DFT results

tungsten-doped α-Ga2O3 (R-3c), 3.12% Ga-site substitution, 1.3×10²¹ cm⁻³ (neutral dopant array, unrelaxed cell (undoped r2SCAN lattice), site symmetry 3, SOC off) was studied in LAK on r2SCAN geometries (remark: not checked against measurements), where its calculated mean energy of the majority-spin W d level in the gap (above the valence band edge) equals 3.61 eV, its calculated bottom of the majority-spin W d level in the gap (above the valence band edge) equals 3.56 eV, its calculated top of the majority-spin W d level in the gap (above the valence band edge) equals 3.70 eV, its filling of the majority-spin W d level in the gap equals 100 % and its share on W of the majority-spin W d level in the gap equals 78 %. Within r²SCAN, tungsten-doped α-Ga2O3 (R-3c), 6.25% Ga-site substitution, 2.6×10²¹ cm⁻³ (neutral dopants on a regular lattice, r2SCAN cell of the dopant-free crystal, SOC off) (remark: not checked against measurements) is found to have a calculated mean energy of the majority-spin W d level in the gap (above the valence band edge) of 3.61 eV, a calculated bottom of the majority-spin W d level in the gap (above the valence band edge) of 3.54 eV, a calculated top of the majority-spin W d level in the gap (above the valence band edge) of 3.73 eV, a filling of the majority-spin W d level in the gap of 100 % and a share on W of the majority-spin W d level in the gap of 78 %.